Ga₅AlP₃As₃ (#6) by GGA-PBE (remark: doubtful) => electron effective mass m* 0.32 m₀